DFT results

Within r²SCAN, arsenic at the selenium position (As_{Se}) (site 4 of 8) in Cd4HgZn3Se8 (P3m1, trigonal) (1 in 24) is found to have a substitution energy of 2.18 eV.
Within SevenNet-l3i5 (machine-learned potential), niobium at the scandium position (Nb_{Sc}) in ScZr4In (C2/m, monoclinic) (1 in 6) is found to have a substitution energy of 0.67 eV.